Computed values

* HfZr₂In₃C₆ [No. 6]: rev-vdW-DF2 (remark: doubtful: it includes the strain energy of another functional's geometry) energy of mixing from ZrInC2 and HfInC2 in the P2/m structure -1.211 meV/atom